{"compound": "amorphous InGaZnO4", "system": "Zn atom (bonded to 4 O; 3.85 Å from the defect) at an O vacancy (charge +2; the missing O was bonded to 1 In, 1 Ga and 1 Zn; nearest metals Ga at 2.1 Å, Zn at 2.1 Å, In at 2.5 Å, Ga at 3.0 Å and Zn at 3.4 Å)", "method": "LAK on r²SCAN geometries", "remark": "such values missed their lab check; a learned potential made the glass", "C_Q (e²qQ/h) of ⁶⁷Zn [MHz]": 19.6}
{"compound": "a-InGaZnO (In:Ga:Zn = 2:1:1)", "system": "Zn atom (bonded to 4 O; 2.68 Å from the defect) at interstitial H (charge -1; as a hydroxyl; nearest metals Ga at 2.3 Å, Ga at 2.4 Å, Zn at 2.6 Å, Zn at 2.6 Å and Zn at 2.6 Å)", "method": "HSE06 on r²SCAN geometries", "remark": "such values missed their lab check; a learned potential made the glass; it may ionize in a larger cell; metals trap two of the electrons, and in HSE06 such forms are almost never as stable as charge +1", "C_Q (e²qQ/h) of ⁶⁷Zn [MHz]": 19.6}
{"compound": "a-InZnO (In:Zn = 1:3)", "system": "Zn atom (bonded to 5 O; 3.91 Å from the defect) at an O vacancy holding one H (charge -1; as H on metal; the missing O was bonded to 1 In and 3 Zn; nearest metals In at 1.4 Å, Zn at 1.8 Å, Zn at 2.1 Å, Zn at 2.7 Å and Zn at 3.3 Å)", "method": "r2SCAN", "remark": "such values missed their lab check; a learned potential made the glass; it may ionize in a larger cell; metals trap two of the electrons, and in HSE06 such forms are almost never as stable as charge +1", "C_Q (e²qQ/h) of ⁶⁷Zn [MHz]": 19.8, "ηQ": 0.47}